Within MN12-SX, Al2AsSbO8 (Cmmm) is found to have a calculated bandgap of 4.30 eV.

monoclinic CuGa3In2O6 (C2/m) (-1.5% equibiaxial strain in (001)) was studied in hybrid DFT (HSE06), where its DOS within ~0.4 eV of E_F equals 0.164 states/eV per atom, its energy relative to the unstrained structure equals 5.591 meV per atom and its average of the two in-plane principal stresses (tension taken as positive) equals -5.006 GPa.

Within r²SCAN+SOC, tetragonal Co2CuHf (P4/mmm) is found to have a net magnetic moment μ of 0.22 Bohr magnetons per atom.

trigonal Al3Cu2Rh (P-3m1) was studied in DFT (r2SCAN), where its a-axis length equals 4.185 Å, its cell parameter along the c axis equals 5.159 Å, its mass density equals 6.599 g/cm3 and its mean NN distance equals 2.550 Å.